TaNiCo4 (F-43m)
functional: optB86b-vdW
formation energy per atom: -0.11 eV/atom

CoPt3 (C2/m), under biaxial strain of +2.4% in the (001) plane
functional: PET-OMat-S (machine-learned potential)
remark: without LO-TO splitting
highest phonon wavenumber at q = 0 (without LO–TO splitting): 189 cm^-1

aluminium arsenide (AlAs), applied [001]–[110] shear of +4.5%
functional: HSE06
calculated smallest direct gap: 2.618 eV
experiment: unstrained AlAs (F-43m): smallest direct gap = 3.02 eV

NaBaTi2O6 (P4/mmm)
functional: SevenNet-0 (machine-learned potential)
K0: 156 GPa

Sr2Li2HfSe5 (C2/m), -1.5% biaxial strain in the (001) plane
functional: BEEF-vdW
strain energy: 3.282 meV/atom
mean biaxial stress (tension positive): -1.395 GPa

NiAgCu2 (I-4m2)
functional: EAM (force field)
C44: 39.94 GPa
ν_VRH: 0.415
aggregate compressional wave velocity VP: 3.890 km s⁻¹
transverse sound velocity vt of the polycrystalline aggregate: 1.482 km s⁻¹
Debye characteristic temperature from elastic data: 211.1 K

Cu6ZnAl (P-6m2)
functional: rMS-RPBEl
cell volume per atom: 12.1 Å3/atom

Ni5CuAl4 (P4/mmm)
functional: N12
cell volume per atom: 11.4 Å3/atom

Sc2Co3Ga (R-3m), -1% [1-100] uniaxial strain
functional: HSE06
cell volume per atom: 13.8 Å3/atom

Sb2SeS3 (Cm)
functional: LDA
remark: doubtful: it includes the strain energy of another functional's geometry
formation energy per atom: -0.27 eV/atom

B3 beryllium selenide
functional: G0W0+BSE
BSE refractive index at 589 nm: 2.499

In4Ga3P7 (R3m)
functional: PET-OMAD-S (machine-learned potential)
GH: 34.47 GPa
E_VRH: 88.71 GPa
C11: 120.4 GPa
C12: 44.90 GPa
C13: 38.97 GPa
C33: 137.7 GPa

wolframite indium orthoniobate
functional: r2SCAN
softest optical mode frequency at q = 0 (negative if unstable): 119.1 cm^-1
directionally averaged lattice thermal conductivity κL at 300 K: 9.779 W/m·K
orientation-averaged phonon thermal conductivity at 300 K for isotopically pure material: 9.786 W/m·K

CoRhSi4 (I422)
functional: HSE06
density of electronic states g(E) within roughly 0.4 eV on either side of the Fermi level: 0.254 states/eV per atom
highest Γ-point phonon frequency of the simulation cell: 446.4 cm^-1
enthalpy of mixing ΔH_mix from the I4/mcm end members CoSi2 and RhSi2: 44.81 meV/atom

Ba2GaNbO6 (Fm-3m)
functional: AK13
calculated band gap: 3.68 eV

K2CaTe2 (Ibam)
functional: MGGAC
direction-averaged hole mass mh (harmonic mean): 1.770 m_0